At the r2SCAN level, CrMn5Fe2 (I4/mmm) (remark: metallic, and in good metals electrons carry most of the heat) shows a Pugh ratio (K/G) of 1.53, a speed of longitudinal sound waves of 5.43 km s⁻¹, a shear-wave speed cs of 3.21 km s⁻¹, an average elastic wave velocity vm of 3.56 km s⁻¹, a Debye characteristic temperature of 448 K and a minimal lattice thermal conductivity (k_min) of 1.2 W m-1 K-1.
According to r²SCAN+rVV10, Cs2SrCd2S4 (C2/m) has a hole mass 6° off the c-axis of 0.74 m_0, a m*h,b of 2.5 m_0 and a hole mass 6° off the bc-plane normal of 4.4 m_0.
At the r²SCAN+rVV10 level, Sr2Ca2SbAsO (I4mm) shows an effective mass of electrons of 0.26 m_0.
At the r2SCAN level, tetragonal SrNbO3 shows a maximum ρλ over the transport axes of 14.9 ×10⁻¹⁶ Ω m².